Simulation summary

With r²SCAN and PBEsol+U, we obtain for orthorhombic Ca6Co(CN2)2N3 (space group P21212) a static dielectric constant of 14.1. Calculations on triclinic Ba7Cr(BO3)6 (space group P-1) (evaluated at temperature T = 300 K) with r²SCAN+U yield a median free path (heat carriers) of 19 nm, a median speed (heat carriers) of 2.0 km/s and a median lifetime (heat carriers) of 7.5 ps. With DFT (r2SCAN), we obtain for Al2(Se2O5)(SeO3)2 (space group Pc) (at 600 K) a frequency below which heat is carried in 100 nm grains (50%) of 49 cm-1 and a frequency below which heat is carried in 100 nm grains (90%) of 262 cm-1. Calculations on RhHf2N2 (space group I4/mmm) with DFT (r2SCAN) yield a plasma energy (a) of 6.3 eV and a plasma energy (c) of 2.3 eV.